Simulation summary

initially bare rutile TiO2(110) surface at HBr coverage of 7.8 nm⁻², removal of one surface atom as TiBr4(g), 1.15 nm² supercell by RPBE//r²SCAN+rVV10 (remark: not checked against measurements; an upper bound; sensitive to the slab's thickness) → energy cost of removal at the easiest site found, with any ligands abstracted from the surface -0.32 eV
Al(110) slab, initially bare, with Br surface coverage of 6.7 atoms per square nanometre, removal of one surface atom as AlBr(g), 0.90 nm² supercell by RPBE//r²SCAN+rVV10 (remark: not checked against measurements; an upper bound) → energy cost of removal at the easiest site found, with any ligands abstracted from the surface 1.50 eV
Mo(100) slab, initially bare, with N surface coverage of 2.5 atoms per square nanometre, removal of one surface atom as Mo(g), 0.79 nm² supercell by r²SCAN+rVV10 (remark: not checked against measurements; an upper bound; r2SCAN+rVV10's magnetism here may be an artefact) → energy cost of removal at the easiest site found, with any ligands abstracted from the surface 6.50 eV
AlN(10-10), with one NH2 on each top Al and one H on each top N, after adsorbing 8.6 HF per nm², removal of one surface atom as NH3(g), 0.93 nm² supercell by r²SCAN+rVV10 (remark: not checked against measurements; a rebuilt layer, which a real surface needn't reach; an upper bound) → energy cost of removal at the easiest site found, with any ligands abstracted from the surface 1.11 eV
initially bare GaN(10-10) after substitution of 2.0 N per nm², each by 3 Cl, removal of one surface atom as GaCl3(g), 0.99 nm² supercell by HSE06//r²SCAN+rVV10 (remark: not checked against measurements; an upper bound) → energy cost of removal at the easiest site found, with any ligands abstracted from the surface 4.21 eV
hydroxylated monoclinic ZrO2(-111) with a bridging OH coverage of 4.5 per nm², in which 4.5 OH per nm² have been replaced by Cl, removal of one surface atom as ZrCl4(g), 1.33 nm² supercell by r²SCAN+rVV10 (remark: not checked against measurements; an upper bound) → energy cost of removal at the easiest site found, with any ligands abstracted from the surface 8.78 eV
initially bare GaAs(110), after adsorbing 8.9 Cl per nm², removal of one surface atom as AsCl3(g), 1.35 nm² cell by RPBE//r²SCAN+rVV10 (remark: not checked against measurements; a rebuilt layer, which a real surface needn't reach; an upper bound) → energy cost of removal at the easiest site found, with any ligands abstracted from the surface 2.55 eV
fluorinated α-Al2O3(0001) (15.3 bridging F nm⁻²) after exchange of 0.7 O nm⁻² for 2 F apiece, removal of one surface atom as AlF3(g), 1.37 nm² supercell by HSE06//r²SCAN+rVV10 (remark: not checked against measurements; a rebuilt layer, which a real surface needn't reach; an upper bound) → energy cost of removal at the easiest site found, with any ligands abstracted from the surface 3.05 eV
initially bare Ag(100), after adsorbing 3.0 Cl per nm², removal of one surface atom as AgCl(g), 1.33 nm² cell by RPBE//r²SCAN+rVV10 (remark: not checked against measurements; an upper bound) → energy cost of removal at the easiest site found, with any ligands abstracted from the surface 1.80 eV
initially bare Cu(111), after adsorbing 13.7 Br per nm², removal of one surface atom as CuBr(g), 0.66 nm² cell by RPBE//r²SCAN+rVV10 (remark: not checked against measurements; a rebuilt layer, which a real surface needn't reach; an upper bound) → energy cost of removal at the easiest site found, with any ligands abstracted from the surface 2.05 eV
Ni(111) slab, initially bare, with Cl surface coverage of 6.4 atoms per square nanometre, removal of one surface atom as NiCl2(g), 0.62 nm² supercell by rev-vdW-DF2//r²SCAN+rVV10 (remark: not checked against measurements; an upper bound; its electronic state is in doubt) → energy cost of removal at the easiest site found, with any ligands abstracted from the surface 5.06 eV
H-covered bixbyite In2O3(111) (10.1 H/nm², initially bare), removal of one surface atom as H2O(g), 1.78 nm² supercell by rev-vdW-DF2//r²SCAN+rVV10 (remark: not checked against measurements; a rebuilt layer, which a real surface needn't reach; an upper bound; electrons probably enter the slab's conduction band, so it's sensitive to the cell and method) → energy cost of removal at the easiest site found, with any ligands abstracted from the surface 0.73 eV
structurally rearranged OH-functionalized amorphous InGaZnO4 that has adsorbed 6.9 HCl molecules per square nanometer, removal of one surface atom as GaCl3(g), 1.16 nm² supercell by HSE06//r²SCAN+rVV10 (remark: not checked against measurements; a rebuilt layer, which a real surface needn't reach; an upper bound; one patch of a glass that a learned potential made) → energy cost of removal at the easiest site found, with any ligands abstracted from the surface 3.82 eV
initially bare InP(110) surface at HF coverage of 6.1 nm⁻², removal of one surface atom as PF3(g), 1.47 nm² supercell by RPBE//r²SCAN+rVV10 (remark: not checked against measurements; an upper bound) → energy cost of removal at the easiest site found, with any ligands abstracted from the surface 0.95 eV
initially clean Si(100)-p(2×2) with buckled dimers after adsorption of 1.7 HCl molecules per nm², removal of one surface atom as SiCl2(g), 1.18 nm² supercell by rev-vdW-DF2//r²SCAN+rVV10 (remark: not checked against measurements; an upper bound) → energy cost of removal at the easiest site found, with any ligands abstracted from the surface 4.81 eV
initially clean Ge(100)-p(2×2) with buckled dimers after adsorption of 6.3 HBr molecules per nm², removal of one surface atom as GeH2Br(g), 1.28 nm² supercell by RPBE//r²SCAN+rVV10 (remark: not checked against measurements; a rebuilt layer, which a real surface needn't reach; an upper bound) → energy cost of removal at the easiest site found, with any ligands abstracted from the surface 1.86 eV
Si0.5Ge0.5(100)-(2×1) with one H per dimer atom, after taking up 3.3 HCl per nm², removal of one surface atom as SiCl4(g), 1.23 nm² supercell by rev-vdW-DF2//r²SCAN+rVV10 (remark: not checked against measurements; a rebuilt layer, which a real surface needn't reach; an upper bound; one random arrangement of the alloy) → energy cost of removal at the easiest site found, with any ligands abstracted from the surface 0.51 eV
initially bare monoclinic HfO2(-111), after adsorbing 10.7 HF per nm², removal of one surface atom as HfF4(g), 1.31 nm² cell by rev-vdW-DF2//r²SCAN+rVV10 (remark: not checked against measurements; a rebuilt layer, which a real surface needn't reach; an upper bound) → energy cost of removal at the easiest site found, with any ligands abstracted from the surface 2.45 eV
Pt(110) slab, initially bare, with Cl surface coverage of 1.1 atoms per square nanometre, removal of one surface atom as Pt(g), 0.87 nm² supercell by rev-vdW-DF2//r²SCAN+rVV10 (remark: not checked against measurements; an upper bound; its electronic state is in doubt; r2SCAN+rVV10's magnetism here may be an artefact) → energy cost of removal at the easiest site found, with any ligands abstracted from the surface 5.81 eV
initially bare CoSi2(111), ending in a Si-Co-Si trilayer, after adsorbing 16.4 F per nm², removal of one surface atom as SiF4(g), 1.10 nm² cell by r²SCAN+rVV10 (remark: not checked against measurements; a rebuilt layer, which a real surface needn't reach; an upper bound; r2SCAN+rVV10's magnetism here may be an artefact) → energy cost of removal at the easiest site found, with any ligands abstracted from the surface 0.95 eV
initially bare diamond(100), with symmetric dimers (2×1), after adsorbing 7.9 O per nm², removal of one surface atom as CO(g), 1.01 nm² cell by RPBE//r²SCAN+rVV10 (remark: not checked against measurements; a rebuilt layer, which a real surface needn't reach; an upper bound; its electronic state is in doubt; r2SCAN+rVV10's magnetism here may be an artefact) → energy cost of removal at the easiest site found, with any ligands abstracted from the surface 1.45 eV
rearranged configuration of a-SiO2 with free surface OH after HF adsorption at 0.7 molecules/nm², removal of one surface atom as H2O(g), 1.45 nm² supercell by RPBE//r²SCAN+rVV10 (remark: not checked against measurements; a rebuilt layer, which a real surface needn't reach; an upper bound; one patch of a glass that a learned potential made) → energy cost of removal at the easiest site found, with any ligands abstracted from the surface 1.31 eV
hydroxylated (0001) surface of wurtzite ZnO, bearing 5.6 bridging OH per nm², after uptake of 1.8 HF per nm², removal of one surface atom as ZnF2(g), 1.08 nm² supercell by r²SCAN+rVV10 (remark: not checked against measurements; a rebuilt layer, which a real surface needn't reach; an upper bound; the polar slab has an unscreened field) → energy cost of removal at the easiest site found, with any ligands abstracted from the surface 5.02 eV
restructured hydroxylated hexagonal La2O3(0001) carrying OH, following ligand exchange of 10.0 OH nm⁻² for Br, removal of one surface atom as LaBr3(g), 1.20 nm² supercell by HSE06//r²SCAN+rVV10 (remark: not checked against measurements; a rebuilt layer, which a real surface needn't reach; an upper bound) → energy cost of removal at the easiest site found, with any ligands abstracted from the surface 3.06 eV